Simulation summary

[optB88-vdW on rev-vdW-DF2 geometries] uncoated NiAl(110) substrate, ordered monolayer of the phosphonic acid C6H2F5O3P (R-PO(OH)2 → RPO3H* + ½ H2, R = pentafluorophenyl), 2.89 molecules per nm², 1 per cell (remark: not checked against measurements): per-molecule reaction energy ΔEr (from the uncoated surface and gaseous reactant, ΔEr < 0 favorable) = -2.86 eV
[r2SCAN+rVV10 on rev-vdW-DF2 geometries] bare (0001)-oriented cobalt surface, ordered monolayer of the carboxylic acid C12H24O3 (R-COOH → RCOO* + ½ H2, R = 11-hydroxyundecyl), 4.76 molecules per nm², 1 per cell (remark: not checked against measurements): per-molecule reaction energy ΔEr (from the uncoated surface and gaseous reactant, ΔEr < 0 favorable) = -2.05 eV, substrate work function before coating = 5.12 eV
[r2SCAN+rVV10 on rev-vdW-DF2 geometries] bare monoclinic ZrO2(001), ordered monolayer of the thiol C8H18S (R-SH → RS* + H*, R = octyl, H* on a surface anion), 2.48 molecules per nm², 2 per cell (remark: not checked against measurements; the surface may rebuild to a lower form; includes a rearrangement of the surface): per-molecule reaction energy ΔEr (from the uncoated surface and gaseous reactant, ΔEr < 0 favorable) = -2.25 eV
[BEEF-vdW on rev-vdW-DF2 geometries] uncoated MgO(100) substrate, ordered monolayer of the sulfonic acid C10H5F17O3S (R-SO3H → RSO3* + H*, R = 1H,1H,2H,2H-perfluorodecyl, H* on a surface anion), 2.84 molecules per nm², 1 per cell (remark: not checked against measurements): per-molecule reaction energy ΔEr (from the uncoated surface and gaseous reactant, ΔEr < 0 favorable) = -2.74 eV